DFT results

We ran r2SCAN+rVV10 on a surface Al atom (bonded to 6 O; 3.5 Å below the adsorbate-free surface's top heavy atom) beside intact adsorbed CH2 on amorphous Al2O3 with 7.2 OH per nm² (coverage 0.90 per nm²) (remark: one small patch, and a learned potential made the glass; the surface is metastable, as it has a lower form; at best metastable, as a reacted form is lower; a bond of the surface opens) and found that its minimum Al–O bond length is 1.77 Å and its maximum Al–O bond length is 2.19 Å.